Computed values

Compound	Symmetry	System	Method	Remark	Result
perovskite-type SrTiO₃ in which barium replaces 5 of the strontium atoms in 8 formula units	-	unstressed Cm phase, single quasi-random configuration, pseudocubic frame with a ≤ b ≤ c	DFT-PBEsol	not checked against measurements; the cell is polar, so this may be a frozen ferroelectric's response; omits the quantum motion that keeps real SrTiO3 non-polar; includes local shifts around the defects	ionic polarization P_ion (nominal charges) 20.0 μC cm⁻²
diffusion of the Al self-interstitial along the Σ5 (310)[001] symmetric tilt grain boundary in θ-CuAl2	-	-	DFT-r2SCAN	not checked against measurements; may depend on the cell's width	activation energy for migration along [001] 1.11 eV; activation energy for migration along [13̄0] 1.38 eV
reduced-density amorphous InGaZnO₄ (ρ = 5.53 g cm⁻³)	-	O atom (bonded to 1 Ga and 2 Zn; 2.78 Å from the defect) at interstitial H (charge -1; as H on metal; nearest metals In at 1.7 Å, Ga at 2.9 Å, In at 2.9 Å, Ga at 3.4 Å and Ga at 3.5 Å)	DFT-r2SCAN	such values missed their lab check; a learned potential made the glass; usually not the lowest form at this charge; includes a lasting rearrangement of the glass	¹⁷O quadrupole coupling C_Q (eQV_zz/h) 5.87 MHz; quadrupolar asymmetry 0.18
wurtzite AlN	P63mc	B on Al's site, charge +1, spin 1/2, about Cs symmetry, nucleus: N with 4 Al at 1.88 to 1.91 Å, 2.91 Å from the atom with the most spin, mean of 2 alike	r2SCAN on HSE06 geometries	-	C_Q(¹⁴N) 0.13 MHz; ∫(ρ↑ − ρ↓) dV over the atom's Voronoi cell 0.044 electrons